DFT results

VMo5 [Cmmm] by HSE03 => computed band-gap energy 0.00 eV
tetragonal BaEu4La [P4/mmm] by DFT-r2SCAN => magnetic moment 5.26 Bohr magnetons per atom
tetragonal La3AuGa2 [P4/mmm] by DFT-HSE06 => N(E) within ~0.4 eV of EF 0.645 states/eV per atom
monoclinic SiSH2 [Cm] by rVV10 (remark: without LO-TO splitting) => highest optical phonon frequency at Γ 4263 cm⁻¹